Computed values

compound  symmetry  method  result
half-Heusler yttrium platinum bismuthide  -  r2SCAN+rVV10  calculated electronic band gap Eg with SOC included 0.00 eV
Au8In2Sb  P-1  DFT (r2SCAN)  Au 5d orbital occupancy per atom 9.7; normalized first moment of the occupied Au 5d projected density of states about EF -4.41 eV; In 5s orbital occupancy per atom 1.3; normalized first moment of the occupied In 5s projected density of states about EF -5.88 eV; In 5p orbital occupancy per atom 2.1; normalized first moment of the occupied In 5p projected density of states about EF -3.81 eV
Sn2BiSb2  R-3m  r2SCAN+rVV10  mean atomic volume 29.7 Å³ per atom
Y3CrC3  Cmcm  DFT (r2SCAN)  mean atomic volume 16.2 Å³ per atom